Relaxed structures from a DFT study of the aqueous equilibrium [Ni(C10H12N2O8)(H2O)]²⁻ ⇌ [Ni(C10H12N2O8)(OH)]³⁻ + H⁺; ligand, in any protonation state: ethylenediaminetetraacetate

They can include metastable forms and fragments. Learned potentials proposed many of the starting structures.

A dissolved species (10 C, 13 H, 2 N, 1 Ni and 9 O atoms, charge -3, triplet), relaxed in B3LYP-D4 in a continuum of water:
35
pbc="F F F"
Ni -0.729 -1.133 -0.158
O -1.589 -2.363 1.374
C -1.656 -1.787 2.506
O -2.248 -2.246 3.509
C -0.999 -0.404 2.627
N 0.04 -0.204 1.611
C 1.296 -0.896 1.962
C 1.851 -1.832 0.884
O 1.094 -2.13 -0.092
O 3.008 -2.279 1.05
C 0.253 1.206 1.232
C 0.898 1.311 -0.144
N 0.097 0.64 -1.195
C 0.917 0.192 -2.331
C 1.617 1.247 -3.212
O 1.462 2.473 -2.979
O 2.32 0.765 -4.147
C -1.079 1.424 -1.608
C -2.363 1.142 -0.819
O -2.432 0.064 -0.15
O -3.291 1.977 -0.915
H -0.615 -0.262 3.651
H -1.799 0.335 2.47
H 1.132 -1.526 2.85
H 2.079 -0.171 2.237
H -0.72 1.713 1.239
H 0.894 1.722 1.969
H 1.049 2.376 -0.383
H 1.891 0.842 -0.128
H 1.694 -0.483 -1.949
H 0.281 -0.413 -2.994
H -1.32 1.178 -2.653
H -0.879 2.506 -1.572
O -1.42 -2.18 -1.736
H -0.734 -2.805 -2.007

A dissolved species (10 C, 15 H, 2 N, 1 Ni and 10 O atoms, charge -3, triplet), relaxed in B3LYP-D4 in a continuum of water:
38
pbc="F F F"
Ni -0.956 -0.105 0.705
O -1.561 3.382 0.984
C -1.042 3.623 -0.145
O -1.206 4.695 -0.779
C -0.18 2.58 -0.87
N 0.381 1.436 -0.121
C 1.236 1.895 0.989
C 1.389 0.887 2.128
O 0.53 -0.045 2.209
O 2.324 1.066 2.941
C 1.165 0.631 -1.1
C 1.493 -0.782 -0.642
N 0.256 -1.547 -0.363
C 0.402 -2.642 0.61
C -0.867 -2.861 1.445
O -1.674 -1.883 1.56
O -1.018 -3.974 1.997
C -0.44 -1.999 -1.578
C 0.248 -3.047 -2.481
O 1.404 -3.465 -2.216
O -0.447 -3.413 -3.473
H -0.815 2.175 -1.671
H 0.639 3.135 -1.363
H 0.779 2.782 1.45
H 2.235 2.194 0.625
H 0.578 0.582 -2.026
H 2.105 1.157 -1.343
H 2.105 -0.773 0.267
H 2.095 -1.264 -1.426
H 1.2 -2.386 1.322
H 0.684 -3.589 0.131
H -0.662 -1.129 -2.21
H -1.416 -2.411 -1.285
O -2.074 1.108 2.08
O -2.445 0.097 -0.645
H -3.003 0.815 -0.318
H -1.585 1.064 2.915
H -1.859 2.013 1.695

A dissolved species (10 C, 15 H, 2 N, 1 Ni and 10 O atoms, charge -3, triplet), relaxed in B3LYP-D4 in a continuum of water:
38
pbc="F F F"
Ni -0.91 -0.109 0.77
O -1.304 3.425 1.267
C -1.011 3.624 0.054
O -1.355 4.638 -0.606
C -0.18 2.606 -0.745
N 0.407 1.44 -0.053
C 1.318 1.861 1.032
C 1.4 0.885 2.205
O 0.499 -0.007 2.295
O 2.323 1.047 3.033
C 1.149 0.651 -1.076
C 1.515 -0.753 -0.621
N 0.295 -1.531 -0.307
C 0.467 -2.614 0.675
C -0.805 -2.853 1.5
O -1.629 -1.887 1.604
O -0.947 -3.967 2.051
C -0.416 -2.002 -1.508
C 0.279 -3.035 -2.424
O 1.43 -3.463 -2.151
O -0.408 -3.381 -3.427
H -0.835 2.232 -1.545
H 0.621 3.182 -1.243
H 0.955 2.801 1.464
H 2.333 2.05 0.644
H 0.516 0.593 -1.971
H 2.069 1.19 -1.365
H 2.148 -0.727 0.275
H 2.106 -1.233 -1.414
H 1.252 -2.328 1.389
H 0.777 -3.557 0.205
H -0.676 -1.139 -2.134
H -1.374 -2.44 -1.193
O -2.317 1.096 1.969
O -2.552 0.098 -0.423
H -2.372 0.686 -1.168
H -1.929 1.996 1.803
H -2.837 0.923 1.143

A dissolved species (10 C, 13 H, 2 N, 1 Ni and 9 O atoms, charge -3, triplet), relaxed in B3LYP-D4 in a continuum of water:
35
pbc="F F F"
Ni 0.823 0.964 0.489
O 0.902 3.029 -0.091
C -0.103 3.4 -0.776
O -0.352 4.584 -1.099
C -1.106 2.314 -1.192
N -0.492 0.981 -1.2
C 0.332 0.759 -2.404
C 1.77 0.302 -2.138
O 2.212 0.389 -0.95
O 2.438 -0.097 -3.118
C -1.44 -0.121 -0.949
C -0.715 -1.359 -0.437
N 0.055 -1.091 0.8
C -0.798 -1.004 1.998
C -1.317 0.399 2.33
O -0.724 1.396 1.812
O -2.273 0.484 3.133
C 1.191 -2.011 0.966
C 0.913 -3.515 1.165
O -0.27 -3.935 1.254
O 1.95 -4.236 1.235
H -1.553 2.572 -2.167
H -1.91 2.332 -0.443
H -0.149 0.035 -3.081
H 0.419 1.7 -2.969
H -1.995 -0.384 -1.867
H -2.178 0.223 -0.213
H -1.453 -2.161 -0.276
H -0.01 -1.72 -1.199
H -1.658 -1.688 1.936
H -0.209 -1.311 2.876
H 1.844 -1.911 0.089
H 1.782 -1.674 1.83
O 2.248 1.061 1.91
H 1.824 1.297 2.745

A dissolved species (10 C, 15 H, 2 N, 1 Ni and 10 O atoms, charge -3, triplet), relaxed in B3LYP-D4 in a continuum of water:
38
pbc="F F F"
Ni -0.746 1.033 -0.069
O 4.486 1.191 1.102
C 3.628 0.277 0.931
O 3.867 -0.958 0.981
C 2.213 0.783 0.586
N 1.063 -0.135 0.687
C 0.912 -0.702 2.05
C 0.854 0.355 3.169
O -0.263 0.924 3.391
O 1.902 0.584 3.818
C 1.114 -1.245 -0.303
C -0.275 -1.735 -0.69
N -1.058 -0.654 -1.318
C -2.509 -0.873 -1.314
C -3.272 0.46 -1.366
O -2.646 1.498 -0.978
O -4.463 0.443 -1.75
C -0.567 -0.314 -2.67
C 0.279 0.959 -2.748
O 0.301 1.717 -1.73
O 0.873 1.194 -3.824
H 2.01 1.664 1.207
H 2.255 1.148 -0.45
H -0.011 -1.294 2.074
H 1.754 -1.377 2.262
H 1.65 -0.885 -1.191
H 1.69 -2.095 0.091
H -0.175 -2.598 -1.373
H -0.821 -2.077 0.198
H -2.835 -1.522 -2.144
H -2.796 -1.366 -0.375
H 0.008 -1.151 -3.099
H -1.422 -0.149 -3.342
O -0.501 2.773 0.886
O -1.949 0.246 1.547
H -0.412 2.564 1.827
H -1.395 0.515 2.347
H -2.742 0.802 1.577

A dissolved species (10 C, 15 H, 2 N, 1 Ni and 10 O atoms, charge -3, triplet), relaxed in B3LYP-D4 in a continuum of water:
38
pbc="F F F"
Ni 1.226 -0.041 0.391
O 0.462 -0.458 2.271
C -0.313 0.428 2.753
O -0.794 0.396 3.907
C -0.633 1.639 1.873
N -0.469 1.387 0.432
C -0.069 2.584 -0.325
C -1.043 3.777 -0.402
O -2.167 3.715 0.159
O -0.609 4.767 -1.06
C -1.647 0.705 -0.16
C -1.533 -0.815 -0.154
N -0.238 -1.274 -0.701
C -0.092 -2.748 -0.609
C -0.149 -3.346 0.812
O -1.259 -3.746 1.237
O 0.942 -3.443 1.454
C -0.07 -0.897 -2.124
C 1.31 -0.34 -2.47
O 1.977 0.191 -1.525
O 1.679 -0.382 -3.664
H 0.074 2.426 2.176
H -1.645 1.997 2.112
H 0.875 2.956 0.099
H 0.153 2.279 -1.357
H -1.767 1.07 -1.188
H -2.567 0.982 0.376
H -1.619 -1.197 0.869
H -2.376 -1.236 -0.732
H -0.893 -3.222 -1.204
H 0.872 -3.012 -1.063
H -0.773 -0.095 -2.388
H -0.306 -1.743 -2.788
O 2.648 -1.671 0.62
O 2.562 1.253 1.198
H 3.203 1.475 0.509
H 2.972 -1.921 -0.258
H 2.075 -2.441 0.926

A dissolved species (10 C, 13 H, 2 N, 1 Ni and 9 O atoms, charge -3, singlet), relaxed in B3LYP-D4 in a continuum of water:
35
pbc="F F F"
Ni -0.282 -0.015 -1.276
O -0.8 2.64 -0.454
C 0.383 3.059 -0.472
O 0.732 4.272 -0.561
C 1.555 2.068 -0.405
N 1.211 0.649 -0.158
C 2.341 -0.244 -0.538
C 3.693 -0.126 0.203
O 3.862 0.727 1.11
O 4.562 -0.949 -0.201
C 0.768 0.427 1.254
C -0.022 -0.863 1.344
N -1.099 -0.828 0.315
C -1.538 -2.155 -0.183
C -2.064 -2.001 -1.606
O -1.614 -0.973 -2.245
O -2.839 -2.833 -2.094
C -2.261 0 0.728
C -3.109 -0.475 1.928
O -4.096 0.27 2.179
O -2.794 -1.512 2.563
H 2.079 2.127 -1.369
H 2.256 2.417 0.365
H 2.541 -0.083 -1.604
H 2.013 -1.288 -0.436
H 0.144 1.28 1.543
H 1.634 0.401 1.928
H 0.615 -1.731 1.133
H -0.438 -0.992 2.351
H -0.665 -2.823 -0.229
H -2.29 -2.617 0.468
H -2.937 0.1 -0.133
H -1.903 1.011 0.951
O 0.446 0.7 -2.833
H -0.084 0.36 -3.568

A dissolved species (10 C, 13 H, 2 N, 1 Ni and 9 O atoms, charge -3, singlet), relaxed in B3LYP-D4 in a continuum of water:
35
pbc="F F F"
Ni -0.43 -0.844 0.846
O -2.359 3.116 0.568
C -2.019 1.966 0.963
O -2.706 0.92 0.839
C -0.675 1.863 1.712
N 0.349 0.94 1.136
C 1.499 0.958 2.075
C 2.627 -0.058 1.837
O 2.424 -1.059 1.11
O 3.697 0.197 2.46
C 0.79 1.415 -0.215
C -0.138 0.893 -1.296
N -0.31 -0.575 -1.103
C -1.595 -1.13 -1.592
C -1.952 -2.364 -0.769
O -1.401 -2.426 0.396
O -2.744 -3.21 -1.206
C 0.839 -1.357 -1.628
C 1.099 -1.34 -3.15
O 2.085 -2.046 -3.505
O 0.369 -0.666 -3.919
H -0.226 2.865 1.788
H -0.9 1.505 2.726
H 1.112 0.76 3.084
H 1.934 1.971 2.087
H 1.806 1.043 -0.386
H 0.832 2.516 -0.233
H -1.128 1.358 -1.241
H 0.275 1.116 -2.288
H -1.564 -1.37 -2.662
H -2.389 -0.389 -1.427
H 1.751 -1.013 -1.127
H 0.706 -2.406 -1.329
O -0.557 -1.179 2.676
H -1.103 -1.972 2.774

A dissolved species (10 C, 13 H, 2 N, 1 Ni and 9 O atoms, charge -3, singlet), relaxed in B3LYP-D4 in a continuum of water:
35
pbc="F F F"
Ni -0.67 -0.891 0.724
O -2.689 2.957 1.541
C -2.088 1.902 1.191
O -2.589 0.966 0.52
C -0.648 1.783 1.719
N 0.261 0.835 1.024
C 1.444 0.538 1.877
C 2.409 1.684 2.247
O 2.282 2.822 1.729
O 3.306 1.35 3.072
C 0.675 1.341 -0.332
C -0.172 0.725 -1.43
N -0.281 -0.737 -1.185
C -1.433 -1.39 -1.852
C -1.932 -2.546 -0.992
O -1.603 -2.484 0.254
O -2.629 -3.445 -1.48
C 0.982 -1.479 -1.433
C 1.56 -1.483 -2.867
O 0.917 -0.964 -3.813
O 2.682 -2.052 -2.964
H -0.194 2.782 1.727
H -0.737 1.453 2.764
H 2.043 -0.231 1.368
H 1.077 0.094 2.81
H 1.73 1.083 -0.479
H 0.602 2.435 -0.371
H -1.187 1.132 -1.41
H 0.271 0.934 -2.413
H -1.186 -1.732 -2.864
H -2.256 -0.665 -1.928
H 1.763 -1.092 -0.766
H 0.823 -2.529 -1.146
O -0.979 -1.159 2.545
H -1.55 -1.937 2.616

A dissolved species (10 C, 13 H, 2 N, 1 Ni and 9 O atoms, charge -3, singlet), relaxed in B3LYP-D4 in a continuum of water:
35
pbc="F F F"
Ni -0.175 1.453 0.318
O -1.477 1.437 1.695
C -2.614 0.914 1.387
O -3.575 0.84 2.165
C -2.723 0.429 -0.048
N -1.37 0.155 -0.596
C -1.378 0.24 -2.074
C -1.563 1.635 -2.693
O -1.831 2.623 -1.966
O -1.439 1.662 -3.951
C -0.966 -1.222 -0.168
C 0.521 -1.516 -0.309
N 1.34 -0.63 0.509
C 2.506 -0.079 -0.138
C 2.178 0.975 -1.203
O 1.06 1.593 -1.144
O 3.029 1.207 -2.088
C 1.46 -0.983 1.906
C 2.323 -2.21 2.283
O 2.325 -2.516 3.511
O 2.968 -2.816 1.386
H -3.184 1.243 -0.621
H -3.371 -0.458 -0.124
H -0.432 -0.16 -2.454
H -2.182 -0.41 -2.464
H -1.551 -1.957 -0.747
H -1.259 -1.336 0.885
H 0.67 -2.579 -0.045
H 0.832 -1.421 -1.359
H 3.124 0.435 0.616
H 3.157 -0.835 -0.616
H 1.87 -0.122 2.46
H 0.456 -1.154 2.328
O 0.864 2.691 1.264
H 0.405 2.875 2.095

A dissolved species (10 C, 13 H, 2 N, 1 Ni and 9 O atoms, charge -3, singlet), relaxed in B3LYP-D4 in a continuum of water:
35
pbc="F F F"
Ni -0.159 1.14 -0.527
O 0.053 -0.357 -2.926
C -0.769 -1.247 -2.586
O -0.795 -2.428 -3.029
C -1.886 -0.857 -1.597
N -1.458 -0.317 -0.271
C -2.702 0.081 0.435
C -2.555 0.849 1.758
O -1.469 1.408 2.042
O -3.607 0.886 2.457
C -0.739 -1.367 0.521
C 0.736 -1.393 0.164
N 1.261 0.001 0.226
C 1.544 0.443 1.616
C 2.683 -0.256 2.388
O 3.305 -1.222 1.879
O 2.893 0.231 3.534
C 2.415 0.281 -0.663
C 2.409 1.76 -1.037
O 1.264 2.347 -0.94
O 3.442 2.319 -1.432
H -2.485 -0.078 -2.087
H -2.532 -1.73 -1.418
H -3.277 0.732 -0.238
H -3.311 -0.819 0.617
H -0.861 -1.127 1.583
H -1.201 -2.351 0.348
H 0.901 -1.772 -0.849
H 1.279 -2.05 0.855
H 0.627 0.339 2.207
H 1.77 1.518 1.595
H 2.293 -0.29 -1.594
H 3.371 -0.003 -0.206
O -1.456 2.289 -1.219
H -0.984 3.041 -1.603

A dissolved species (10 C, 13 H, 2 N, 1 Ni and 9 O atoms, charge -3, singlet), relaxed in B3LYP-D4 in a continuum of water:
35
pbc="F F F"
Ni 0.938 0.995 0.492
O 0.998 3.543 -1.313
C -0.253 3.592 -1.231
O -0.953 4.644 -1.251
C -1.074 2.3 -1.097
N -0.337 1.012 -1.035
C 0.458 0.782 -2.276
C 1.952 0.778 -2.019
O 2.318 0.781 -0.788
O 2.744 0.73 -2.975
C -1.346 -0.076 -0.852
C -0.743 -1.411 -0.434
N -0.027 -1.334 0.831
C -0.846 -1.088 1.997
C -1.123 0.386 2.334
O -0.443 1.312 1.765
O -2.001 0.629 3.186
C 1.072 -2.264 0.996
C 0.746 -3.762 1.185
O -0.457 -4.133 1.232
O 1.748 -4.528 1.288
H -1.782 2.267 -1.944
H -1.672 2.388 -0.181
H 0.205 -0.197 -2.708
H 0.218 1.534 -3.04
H -1.906 -0.206 -1.793
H -2.07 0.265 -0.102
H -1.576 -2.141 -0.401
H -0.041 -1.767 -1.201
H -1.831 -1.59 1.939
H -0.348 -1.496 2.89
H 1.741 -2.185 0.124
H 1.675 -1.954 1.866
O 2.239 1.054 1.837
H 1.774 1.144 2.68

A dissolved species (10 C, 13 H, 2 N, 1 Ni and 9 O atoms, charge -3, singlet), relaxed in B3LYP-D4 in a continuum of water:
35
pbc="F F F"
Ni -0.762 0.761 0.965
O 0.125 -4.311 -0.544
C -1.035 -3.857 -0.349
O -2.106 -4.515 -0.494
C -1.211 -2.393 0.11
N -0.029 -1.566 0.248
C 0.857 -1.883 1.346
C 1.313 -0.7 2.216
O 0.721 0.431 2.121
O 2.251 -0.901 3.016
C 0.623 -1.174 -0.992
C 1.332 0.171 -0.889
N 0.426 1.306 -0.534
C 1.282 2.457 -0.149
C 0.585 3.751 0.299
O -0.667 3.809 0.354
O 1.381 4.689 0.59
C -0.455 1.65 -1.686
C -1.925 1.661 -1.312
O -2.768 2.073 -2.124
O -2.221 1.186 -0.155
H -1.743 -2.42 1.075
H -1.902 -1.911 -0.6
H 0.35 -2.57 2.042
H 1.775 -2.404 1.016
H -0.141 -1.138 -1.782
H 1.383 -1.911 -1.319
H 1.829 0.397 -1.847
H 2.123 0.126 -0.129
H 1.942 2.711 -0.997
H 1.929 2.132 0.677
H -0.176 2.621 -2.117
H -0.336 0.905 -2.485
O -1.923 0.342 2.376
H -2.825 0.475 2.052

A dissolved species with 12 outer waters (10 C, 37 H, 2 N, 1 Ni and 21 O atoms, charge -3, triplet), relaxed in B3LYP-D4 in a continuum of water:
71
pbc="F F F"
Ni -0.694 -0.556 0.721
O -1.516 -1.631 2.377
C -1.574 -0.934 3.44
O -2.254 -1.228 4.451
C -0.801 0.387 3.458
N 0.201 0.447 2.388
C 1.432 -0.29 2.737
C 1.921 -1.247 1.653
O 1.091 -1.611 0.769
O 3.108 -1.656 1.712
C 0.479 1.814 1.9
C 1.052 1.781 0.491
N 0.145 1.093 -0.46
C 0.869 0.503 -1.594
C 1.623 1.436 -2.547
O 1.472 2.678 -2.475
O 2.366 0.837 -3.389
C -1.004 1.927 -0.86
C -2.289 1.688 -0.066
O -2.351 0.679 0.705
O -3.237 2.488 -0.241
H -0.361 0.544 4.457
H -1.545 1.18 3.298
H 1.248 -0.918 3.621
H 2.245 0.402 3.005
H -0.462 2.378 1.916
H 1.186 2.336 2.568
H 1.255 2.812 0.164
H 2.012 1.248 0.485
H 1.591 -0.22 -1.198
H 0.158 -0.074 -2.201
H -1.26 1.716 -1.907
H -0.763 2.999 -0.804
O -1.462 -1.664 -0.784
H -0.77 -2.236 -1.15
O -4.781 -0.579 1.175
H -3.931 -0.089 1.089
H -4.723 -1.074 2.023
O 4.947 -0.592 3.438
H 4.269 -0.977 2.83
H 5.731 -1.145 3.312
O 3.088 -1.783 -2.972
H 3.647 -1.744 -2.163
H 2.799 -0.85 -3.126
O 3.829 1.932 -5.365
H 3.38 1.702 -6.192
H 3.265 1.532 -4.647
O -3.042 4.578 -1.983
H -3.958 4.855 -2.13
H -3.107 3.814 -1.355
O -2.67 -0.452 -2.78
H -3.537 -0.881 -2.799
H -2.184 -0.902 -2.016
O -4.658 -2.222 3.49
H -3.857 -1.864 3.94
H -4.279 -2.966 2.972
O 2.859 4.326 -4.177
H 3.295 3.652 -4.739
H 2.343 3.764 -3.546
O -3.832 -2.738 -0.415
H -2.904 -2.372 -0.579
H -4.279 -2.003 0.059
O -3.002 -3.918 1.942
H -3.347 -3.641 1.059
H -2.397 -3.173 2.171
O 4.57 -1.818 -0.611
H 5.169 -1.062 -0.519
H 4.009 -1.794 0.202
O 1.168 -3.202 -1.487
H 1.238 -2.7 -0.645
H 1.773 -2.72 -2.095

A dissolved species with 12 outer waters (10 C, 37 H, 2 N, 1 Ni and 21 O atoms, charge -3, triplet), relaxed in B3LYP-D4 in a continuum of water:
71
pbc="F F F"
Ni -0.216 -0.741 0.616
O -0.937 -1.948 2.233
C -0.816 -1.376 3.364
O -1.408 -1.73 4.41
C 0.074 -0.134 3.431
N 0.955 -0.032 2.261
C 2.132 -0.917 2.373
C 2.385 -1.809 1.158
O 1.448 -1.926 0.307
O 3.481 -2.407 1.082
C 1.318 1.354 1.901
C 1.705 1.451 0.433
N 0.61 0.987 -0.455
C 1.101 0.514 -1.756
C 1.766 1.523 -2.698
O 1.801 2.741 -2.409
O 2.243 1.012 -3.763
C -0.488 1.965 -0.563
C -1.674 1.715 0.365
O -1.754 0.604 0.971
O -2.536 2.625 0.452
H 0.634 -0.131 4.38
H -0.604 0.731 3.446
H 1.997 -1.604 3.222
H 3.042 -0.334 2.585
H 0.456 2 2.111
H 2.156 1.717 2.522
H 1.983 2.491 0.203
H 2.587 0.828 0.231
H 1.819 -0.296 -1.578
H 0.261 0.064 -2.303
H -0.903 1.939 -1.58
H -0.131 2.992 -0.395
O -1.259 -1.593 -0.889
H -0.663 -2.155 -1.41
O -3.622 -2.606 -0.371
H -2.699 -2.26 -0.6
H -3.967 -1.921 0.24
O -4.179 -0.605 1.587
H -4.088 -1.203 2.366
H -3.291 -0.204 1.444
O 3.494 2.284 -5.786
H 3.052 1.816 -5.027
H 4.42 2.002 -5.748
O 1.122 -3.184 -2.125
H 1.511 -2.609 -2.822
H 1.369 -2.766 -1.271
O 2.916 4.541 -4.16
H 2.507 3.922 -3.505
H 3.224 3.924 -4.856
O -2.603 -4.089 1.733
H -3.027 -3.699 0.93
H -1.931 -3.405 1.965
O -2.32 4.974 -0.935
H -2.391 4.118 -0.443
H -3.227 5.314 -0.965
O -3.949 -2.495 3.648
H -3.687 -3.197 3.012
H -3.077 -2.237 4.032
O 2.192 -1.649 -4.213
H 3.118 -1.894 -4.362
H 2.213 -0.671 -4.025
O -2.593 -0.008 -2.502
H -3.473 -0.41 -2.518
H -2.055 -0.606 -1.889
O 5.432 -2.052 2.961
H 6.14 -2.657 2.693
H 4.722 -2.179 2.282
O -4.905 2.112 1.796
H -4.063 2.344 1.339
H -4.853 1.134 1.838
